DFT results

compound	system	functional	remark	Arrhenius activation energy Ea,des for desorption of the intact molecule, T = 250 °C [eV]	log₁₀ of the Arrhenius prefactor for desorption of the intact molecule, in s⁻¹, at 250 °C	lg(k_des/s⁻¹), molecular desorption, T = 150 °C	lg(k_des/s⁻¹), molecular desorption, T = 250 °C	lg(k_des/s⁻¹), molecular desorption, T = 350 °C	lg(k_des/s⁻¹), molecular desorption, T = 450 °C
amorphous HfO2 with 6.7 OH per nm²	H2O adsorbed on a full inhibitor layer of butyltrihydroxysilane (bound by Si(nBu)(OH)3 + OH* → SiC4H11O3* + H2O; 4.2 per nm²), 1.19 nm² cell	transition-state theory on r2SCAN+rVV10	this method missed its lab check on layers' densities and losses; one patch of a glass that a learned potential made; the reference surface relaxed to a lower form	0.77	16.4	7.2	9.0	10.1	11.0